r2SCAN predicts that RhLaP (I4_1md) has a cell length a of 4.144 angstrom, a c of 14.36 angstrom, a mass per unit volume of 7.346 g/cm3 and a ⟨d_NN⟩ of 2.633 angstrom. When it is measured, a = 4.185 Å.
HSE06 gives Cd2HgZnSe4 (Cm) (-1.6% biaxial strain in the (001) plane) a cell length a of 13.94 angstrom, a lattice parameter b of 4.196 angstrom, a c of 7.516 angstrom, a mass per unit volume of 6.165 g/cm3, a ⟨d_NN⟩ of 2.556 angstrom and a min. Hg–1NN distance of 2.642 angstrom.
r2SCAN gives tantalum monoxide (R-3m) (pressure: 8 GPa) a cell length a of 2.779 angstrom, a c of 9.587 angstrom, a mass per unit volume of 15.30 g/cm3, a ⟨d_NN⟩ of 2.264 angstrom, a min. Ta–1NN distance of 2.264 angstrom and a distance from Ta to its farthest first-shell neighbor of 2.264 angstrom.
PBEsol gives YbCs2Cl4 (I4/mmm) (under biaxial strain of +0.75% in the (001) plane) (remark: doubtful) a cell length a of 5.307 angstrom, a min. Cl–1NN distance of 2.653 angstrom and a distance from Cl to its farthest first-shell neighbor of 2.660 angstrom.